DFT results

Crystal & Case & Functional & Remark & Result \\
\hline
amorphous InGaZnO4 cooled from the melt at 270 K/ps & Zn atom (bonded to 4 O; 2.83 Å from the defect) at an O vacancy holding one H (charge +1; as H on metal; the missing O was bonded to 2 In and 2 Zn; nearest metals In at 1.9 Å, In at 2.4 Å, Zn at 2.8 Å, Zn at 2.8 Å and Zn at 3.0 Å) & LAK on r2SCAN geometries & such values missed their lab check; a learned potential made the glass; the sign means little, as η is near 1 & ⁶⁷Zn quadrupole coupling C_Q (eQV_zz/h) 8.7 MHz \\
amorphous phase of In-Ga-Zn-O with 3:1:1 cation stoichiometry & Zn atom (bonded to 5 O; 3.69 Å from the defect) at an O vacancy holding one H (charge +1; as H on metal; the missing O was bonded to 2 In and 1 Zn; nearest metals In at 1.8 Å, Zn at 1.9 Å, In at 2.1 Å, In at 3.3 Å and Zn at 3.4 Å) & LAK on r2SCAN geometries & such values missed their lab check; a learned potential made the glass; includes a lasting rearrangement of the glass; the sign means little, as η is near 1 & ⁶⁷Zn quadrupole coupling C_Q (eQV_zz/h) -13.4 MHz \\
amorphous phase of In-Ga-Zn-O with 1:4:1 cation stoichiometry & Zn atom (with a share of the trapped electrons; neighbours O at 1.99, 2.05, 2.15 and 2.20 Å; nearest metal Ga at 2.40 Å; 3.17 Å from the defect) at an O vacancy holding one H (charge -1; as H on metal; the missing O was bonded to 3 Ga; nearest metals Ga at 1.8 Å, Ga at 2.2 Å, Ga at 2.4 Å, Ga at 2.8 Å and Zn at 3.2 Å) & r2SCAN & such values missed their lab check; a learned potential made the glass; it may ionize in a larger cell; metals trap two of the electrons, and in HSE06 such forms are almost never as stable as charge +1 & ⁶⁷Zn quadrupole coupling C_Q (eQV_zz/h) 12.1 MHz; EFG asymmetry parameter η 0.34 \\
amorphous In-Zn oxide (In:Zn = 1:3) & Zn atom (bonded to 4 O; 2.51 Å from the defect) at interstitial H (charge +1; as a hydroxyl; nearest metals Zn at 2.4 Å, Zn at 2.5 Å, Zn at 2.5 Å, Zn at 2.5 Å and In at 2.6 Å) & r2SCAN & such values missed their lab check; a learned potential made the glass; the sign means little, as η is near 1 & ⁶⁷Zn quadrupole coupling C_Q (eQV_zz/h) 21.6 MHz; EFG asymmetry parameter η 0.95 \\
amorphous phase of In-Ga-Zn-O with 5:1:6 cation stoichiometry & Zn atom (neighbours O at 1.97, 1.98 and 1.98 Å; H at 1.59 Å; nearest metal Zn at 2.84 Å; 1.59 Å from the defect) at an O vacancy holding one H (charge -1; as H on metal; the missing O was bonded to 2 In and 2 Zn; nearest metals In at 1.6 Å, In at 1.9 Å, In at 2.5 Å, Zn at 2.5 Å and Zn at 2.8 Å) & HSE06 on r2SCAN geometries & such values missed their lab check; a learned potential made the glass; it may ionize in a larger cell; metals trap two of the electrons, and in HSE06 such forms are almost never as stable as charge +1; includes a lasting rearrangement of the glass & ⁶⁷Zn quadrupole coupling C_Q (eQV_zz/h) 12.5 MHz; EFG asymmetry parameter η 0.07 \\
amorphous phase of In-Ga-Zn-O with 4:1:1 cation stoichiometry & Zn atom (bonded to 4 O; 3.83 Å from the defect) at interstitial H (charge +1; as a hydroxyl; nearest metals In at 2.7 Å, In at 2.8 Å, In at 2.9 Å, In at 3.0 Å and In at 3.1 Å) & r2SCAN & such values missed their lab check; a learned potential made the glass; includes a lasting rearrangement of the glass & ⁶⁷Zn quadrupole coupling C_Q (eQV_zz/h) 16.8 MHz; EFG asymmetry parameter η 0.71 \\
amorphous phase of In-Ga-Zn-O with 1:1:2 cation stoichiometry & Zn atom (bonded to 4 O; 3.02 Å from the defect) at an O vacancy holding two H (charge 0; as two H on metals; the missing O was bonded to 1 In and 3 Zn; nearest metals Zn at 1.8 Å, In at 2.1 Å, Zn at 2.1 Å, Zn at 2.6 Å and Zn at 3.5 Å) & LAK on r2SCAN geometries & such values missed their lab check; a learned potential made the glass & ⁶⁷Zn quadrupole coupling C_Q (eQV_zz/h) -23.0 MHz \\
amorphous In-Ga-Zn oxide (In:Ga:Zn = 2:1:2) & Zn atom (bonded to 4 O; to 5 O without the defect; 2.79 Å from the defect) at an O vacancy (charge +2; the missing O was bonded to 2 In and 1 Zn; nearest metals In at 2.3 Å, In at 2.4 Å, Zn at 2.8 Å, In at 2.8 Å and In at 3.1 Å) & r2SCAN & such values missed their lab check; a learned potential made the glass & ⁶⁷Zn quadrupole coupling C_Q (eQV_zz/h) 43.7 MHz; EFG asymmetry parameter η 0.26 \\
amorphous phase of In-Ga-Zn-O with 1:3:6 cation stoichiometry & Zn atom (bonded to 4 O; 3.61 Å from the defect) at interstitial H (charge +1; as a hydroxyl; nearest metals Zn at 2.5 Å, Zn at 2.5 Å, In at 2.7 Å, Ga at 2.9 Å and Zn at 3.0 Å) & HSE06 on r2SCAN geometries & such values missed their lab check; a learned potential made the glass; the structure isn't a minimum in HSE06 & ⁶⁷Zn quadrupole coupling C_Q (eQV_zz/h) 18.4 MHz \\
amorphous indium-zinc oxide (1:5 In:Zn) & Zn atom (bonded to 4 O; 3.19 Å from the defect) at an O vacancy (charge 0; the missing O was bonded to 3 In; nearest metals In at 1.8 Å, In at 1.9 Å, In at 2.3 Å, Zn at 3.1 Å and Zn at 3.2 Å) & LAK on r2SCAN geometries & such values missed their lab check; a learned potential made the glass; the sign means little, as η is near 1 & ⁶⁷Zn quadrupole coupling C_Q (eQV_zz/h) -19.0 MHz \\
amorphous Ga-Zn oxide (Ga:Zn = 1:5) & Zn atom (bonded to 4 O; 3.38 Å from the defect) at an O vacancy holding one H (charge -1; as H on metal; the missing O was bonded to 2 Ga and 1 Zn; nearest metals Ga at 1.7 Å, Zn at 1.8 Å, Ga at 2.5 Å, Zn at 3.1 Å and Zn at 3.3 Å) & LAK on r2SCAN geometries & such values missed their lab check; a learned potential made the glass; metals trap two of the electrons, and in HSE06 such forms are almost never as stable as charge +1 & ⁶⁷Zn quadrupole coupling C_Q (eQV_zz/h) -25.0 MHz \\
amorphous phase of In-Ga-Zn-O with 3:1:2 cation stoichiometry & Zn atom (bonded to 4 O; to 5 O without the defect; 2.59 Å from the defect) at an O vacancy (charge 0; the missing O was bonded to 1 In, 1 Ga and 2 Zn; nearest metals In at 1.4 Å, Zn at 1.8 Å, Zn at 2.6 Å, Ga at 3.0 Å and Ga at 3.6 Å) & r2SCAN & such values missed their lab check; a learned potential made the glass & ⁶⁷Zn quadrupole coupling C_Q (eQV_zz/h) -12.1 MHz; EFG asymmetry parameter η 0.64 \\
amorphous phase of In-Ga-Zn-O with 4:2:3 cation stoichiometry & Zn atom (bonded to 4 O; 2.99 Å from the defect) at interstitial H (charge -1; as H on metal; nearest metals Ga at 1.6 Å, Zn at 2.0 Å, In at 2.7 Å, Zn at 3.0 Å and Zn at 3.3 Å) & LAK on r2SCAN geometries & such values missed their lab check; a learned potential made the glass; usually not the lowest form at this charge & ⁶⁷Zn quadrupole coupling C_Q (eQV_zz/h) -22.7 MHz \\
amorphous phase of In-Ga-Zn-O with 2:2:1 cation stoichiometry & Zn atom (bonded to 4 O; 3.48 Å from the defect) at interstitial H (charge -1; as H on metal; nearest metals In at 1.8 Å, Ga at 1.9 Å, Zn at 3.3 Å, In at 3.4 Å and In at 3.4 Å) & HSE06 on r2SCAN geometries & such values missed their lab check; a learned potential made the glass; usually not the lowest form at this charge; includes a lasting rearrangement of the glass & ⁶⁷Zn quadrupole coupling C_Q (eQV_zz/h) 12.3 MHz \\
amorphous phase of In-Ga-Zn-O with 3:2:1 cation stoichiometry & Zn atom (bonded to 4 O; 3.87 Å from the defect) at an O vacancy holding one H (charge -1; as H on metal; the missing O was bonded to 2 In and 1 Zn; nearest metals In at 2.0 Å, Zn at 2.3 Å, In at 2.5 Å, Ga at 2.8 Å and Ga at 3.4 Å) & HSE06 on r2SCAN geometries & such values missed their lab check; a learned potential made the glass; it may ionize in a larger cell; metals trap two of the electrons, and in HSE06 such forms are almost never as stable as charge +1 & ⁶⁷Zn quadrupole coupling C_Q (eQV_zz/h) 24.7 MHz \\
amorphous indium-zinc oxide (1:2 In:Zn) & Zn atom (bonded to 4 O; 3.41 Å from the defect) at an O vacancy holding two H (charge 0; as two H on metals; the missing O was bonded to 2 In and 2 Zn; nearest metals Zn at 1.9 Å, In at 2.1 Å, In at 2.2 Å, Zn at 3.0 Å and Zn at 3.3 Å) & HSE06 on r2SCAN geometries & such values missed their lab check; a learned potential made the glass & ⁶⁷Zn quadrupole coupling C_Q (eQV_zz/h) 27.5 MHz \\
amorphous phase of In-Ga-Zn-O with 2:1:3 cation stoichiometry & Zn atom (bonded to 5 O; 3.57 Å from the defect) at an O vacancy holding one H (charge -1; as H on metal; the missing O was bonded to 2 In and 2 Zn; nearest metals Zn at 1.9 Å, In at 1.9 Å, Zn at 2.3 Å, In at 2.6 Å and Zn at 3.7 Å) & HSE06 on r2SCAN geometries & such values missed their lab check; a learned potential made the glass; it may ionize in a larger cell; metals trap two of the electrons, and in HSE06 such forms are almost never as stable as charge +1 & ⁶⁷Zn quadrupole coupling C_Q (eQV_zz/h) 15.0 MHz \\
amorphous In-Ga-Zn oxide (In:Ga:Zn = 2:1:1) & Zn atom (bonded to 6 O at 2.01 to 2.22 Å), defect-free, quenched sample 2 & r2SCAN with semicore states & such values missed their lab check; a learned potential made the glass & ⁶⁷Zn quadrupole coupling C_Q (eQV_zz/h) 14.8 MHz \\
amorphous indium-zinc oxide (2:1 In:Zn) & Zn atom (bonded to 4 O at 1.96 to 2.07 Å), undefected host, quenched structure no. 1 & LAK on r2SCAN geometries & such values missed their lab check; a learned potential made the glass & ⁶⁷Zn quadrupole coupling C_Q (eQV_zz/h) 20.2 MHz \\
amorphous In-Ga-Zn oxide (In:Ga:Zn = 1:2:1) & Zn atom (bonded to 5 O; 3.29 Å from the defect) at an O vacancy holding two H (charge 0; as two H on metals; the missing O was bonded to 1 In, 2 Ga and 1 Zn; nearest metals Ga at 1.8 Å, Ga at 2.1 Å, In at 2.1 Å, Zn at 2.6 Å and Zn at 3.6 Å) & HSE06 on r2SCAN geometries & such values missed their lab check; a learned potential made the glass & ⁶⁷Zn quadrupole coupling C_Q (eQV_zz/h) -18.6 MHz \\
amorphous phase of In-Ga-Zn-O with 5:1:3 cation stoichiometry & Zn atom (bonded to 5 O; 3.82 Å from the defect) at an O vacancy (charge +2; the missing O was bonded to 3 In and 1 Ga; nearest metals In at 2.3 Å, In at 2.3 Å, Ga at 2.5 Å, In at 2.6 Å and In at 3.4 Å) & r2SCAN & such values missed their lab check; a learned potential made the glass & ⁶⁷Zn quadrupole coupling C_Q (eQV_zz/h) -7.2 MHz; EFG asymmetry parameter η 0.35 \\
amorphous phase of In-Ga-Zn-O with 1:3:2 cation stoichiometry & Zn atom (bonded to 5 O at 1.97 to 2.21 Å), undefected host, quenched structure no. 7 & LAK on r2SCAN geometries & such values missed their lab check; a learned potential made the glass & ⁶⁷Zn quadrupole coupling C_Q (eQV_zz/h) 25.1 MHz \\